crystal; symmetry; case; theory; result
alpha-AgGaO2; R-3m; -; rMGGAC; median photon energy hν for optical transitions 5.662 eV
Ge6SiO8; F-43m, #216; -; PBEsol; "median photon energy hν for optical transitions 5.966 eV; Poisson's ratio (Voigt–Reuss–Hill average) 0.264; polycrystalline P-wave velocity 4.160 km s⁻¹; polycrystalline transverse sound velocity 2.356 km s⁻¹; ΘD (elastic) 310.6 K"
CaBiO2I; I4mm, #107; with the lattice vectors of PbBiO2I; r²SCAN; median photon energy hν for optical transitions 6.394 eV
Li2TiTeO6; Fm-3m, #225; -; mBEEF; median photon energy hν for optical transitions 7.122 eV
NaBC; P6_3/mmc, #194; -; LDA; median photon energy hν for optical transitions 3.092 eV
K2TiF6; Fm-3m, #225; -; HSE06+BSE; median photon energy hν for optical transitions 11.09 eV